DFT results

| crystal | space group | theory | result |
|---|---|---|---|
| MgPdAu<sub>2</sub> | P4/mmm, #123 | PBEsol+SOC | plasma energy ħω_p 4.7 eV; root-mean-square Fermi velocity 0.84 ×10⁶ m/s; ω<sub>log</sub> 11 meV; coupling-weighted RMS phonon energy 15 meV; λ⟨ω²⟩ 28 meV²; energy below which phonons contribute 50% of the EPC constant λ 11 meV |
| La<sub>7</sub>Ni<sub>3</sub> | P6<sub>3</sub>mc, #186 | DFT-r2SCAN | Drude plasma frequency in the a direction 1.6 eV; plasma energy along the c axis 2.1 eV |
| TmNi4P2 | P42/mnm | DFT-r2SCAN | plasma energy ħω_p 2.7 eV; root-mean-square Fermi velocity 0.23 ×10⁶ m/s; ω<sub>log</sub> 21 meV; coupling-weighted RMS phonon energy 26 meV; λ⟨ω²⟩ 200 meV²; energy below which phonons contribute 50% of the EPC constant λ 21 meV |
| Hf<sub>3</sub>N | P6<sub>3</sub>22, #182 | PBEsol+SOC | plasma energy ħω_p 2.1 eV; root-mean-square Fermi velocity 0.31 ×10⁶ m/s; ω<sub>log</sub> 15 meV; coupling-weighted RMS phonon energy 25 meV; λ⟨ω²⟩ 120 meV²; energy below which phonons contribute 50% of the EPC constant λ 15 meV |
| TbNi4Si | Cmmm | DFT-r2SCAN | Drude plasma frequency in the a direction 3.9 eV; b-axis plasma energy 5.1 eV; plasma energy along the c axis 4.3 eV |
| Li<sub>2</sub>Nd<sub>2</sub>Si<sub>3</sub> | Cmcm, #63 | DFT-r2SCAN | plasma energy ħω_p 1.8 eV; root-mean-square Fermi velocity 0.44 ×10⁶ m/s; ω<sub>log</sub> 19 meV; coupling-weighted RMS phonon energy 26 meV; λ⟨ω²⟩ 110 meV²; energy below which phonons contribute 50% of the EPC constant λ 23 meV |
| Ba<sub>2</sub>IrCu | R3m, #160 | PBEsol+SOC | Drude plasma frequency in the a direction 1.5 eV; plasma energy along the c axis 2.5 eV |
| Cu<sub>2</sub>HfIn | Fm-3m, #225 | DFT-r2SCAN | plasma energy ħω_p 5.6 eV; root-mean-square Fermi velocity 0.80 ×10⁶ m/s; ω<sub>log</sub> 12 meV; coupling-weighted RMS phonon energy 14 meV; λ⟨ω²⟩ 56 meV²; energy below which phonons contribute 50% of the EPC constant λ 11 meV |
| Sr<sub>2</sub>Ni<sub>3</sub>CuSi<sub>2</sub> | P3m1, #156 | DFT-r2SCAN | plasma energy ħω_p 5.2 eV; root-mean-square Fermi velocity 0.67 ×10⁶ m/s; ω<sub>log</sub> 19 meV; coupling-weighted RMS phonon energy 23 meV; λ⟨ω²⟩ 140 meV²; energy below which phonons contribute 50% of the EPC constant λ 20 meV |
| Pd<sub>4</sub>Au<sub>3</sub>In | I4/mmm, #139 | PBEsol+SOC | plasma energy ħω_p 4.0 eV; root-mean-square Fermi velocity 0.72 ×10⁶ m/s; spin-summed density of states at the Fermi energy 0.18 per eV per atom; electron-phonon coupling strength 0.08; transport EPC parameter 0.07; energy below which phonons contribute 50% of the transport coupling constant λ<sub>tr</sub> 12 meV |
| Zr<sub>2</sub>Sb | I4/mmm, #139 | PBEsol+SOC | plasma energy ħω_p 3.6 eV; root-mean-square Fermi velocity 0.35 ×10⁶ m/s; spin-summed density of states at the Fermi energy 0.87 per eV per atom; electron-phonon coupling strength 0.55; transport EPC parameter 0.59; energy below which phonons contribute 50% of the transport coupling constant λ<sub>tr</sub> 16 meV |
| Sc<sub>2</sub>ZrN<sub>3</sub> | Immm, #71 | DFT-r2SCAN | Drude plasma frequency in the a direction 5.7 eV; b-axis plasma energy 5.7 eV; plasma energy along the c axis 5.5 eV |